Calculated properties

According to DFT-PBEsol, Au substituting for Pt in Zr2PtSi2 (P4/mbm) (1 in 6) has a substitutional energy of 1.38 eV.

At the DFT-PBEsol level, Co substituting for Ru in TiRu4Al3 (I4/mmm) (1 in 16) shows a substitutional energy of 0.12 eV.

At the DFT-HSE06 level, the point defect $\mathrm{F_{O}}$ (next to 1 Hf and 2 Zr) in ordered Hf$_{0.25}$Zr$_{0.5}$Ti$_{0.25}$O$_2$ (C2/m) (1 of 24 replaced) (remark: doubtful: it includes the strain energy of another functional's geometry) shows a substitutional energy of 0.16 eV.

At the DFT-r2SCAN level, the point defect $\mathrm{Hf_{Nb}}$ in Ta$_2$NbMo$_5$ (I4/mmm) (1 of 4 replaced) shows a substitutional energy of 0.40 eV.

According to HSE06+D3(BJ), Ti substituting for V in NiV2Se6 (C2/m) (1 in 6) has a substitutional energy of -1.06 eV.

At the DFT (LDA) level, the point defect $\mathrm{Sc_{Ca}}$ in a sheet of CaS$_2$O$_6$ (1 of 4 replaced) (remark: doubtful: it includes the strain energy of another functional's geometry) shows a substitutional energy of 2.28 eV.

According to DFT-HSE06, the point defect $\mathrm{Hg_{Sb}}$ in La$_2$CuSbS$_5$ (Ima2) (1 of 4 replaced) has a substitutional energy of 2.35 eV.

At the MACE-MPA-0 (machine-learned potential) level, Ti substituting for Y (site 1 of 2) in Y6GaTe5 (C2/m) (1 in 18) shows a substitutional energy of 1.84 eV.